Calculated properties

Crystal  Space group  Functional  Total magnetic moment per atom [μ_B/atom]
Cs4CaNi3F12  R-3m, No. 166  r2SCAN+U  0.30